Computed values

SnCSi6 (space group P-42m); PET-OMAD-S (machine-learned potential); excess enthalpy over a mechanical mixture of P-4m2 SnSi3 and P-4m2 CSi3 93.21 meV per atom